Within PBEsol (partly with r2SCAN force constants) + T-matrix and Boltzmann transport, Mo on Si's site in 4H-SiC in P63mc (4H polytype, quasi-cubic (k) Si site, charge +2, no free-carrier scattering, averaged over directions) (remark: the same calculation in r2SCAN missed its lab check on dopants that give free carriers; the defect's scattering is probably a little low; from a small supercell, whose images affect the defect strongly) is found to have a lattice thermal conductivity at 300 K (1e17 defects/cm³) of 422 W/(m K), a lattice thermal conductivity at 300 K (1e18 defects/cm³) of 396 W/(m K), a lattice thermal conductivity at 300 K (1e19 defects/cm³) of 300 W/(m K) and a lattice thermal conductivity at 300 K (1e20 defects/cm³) of 155 W/(m K).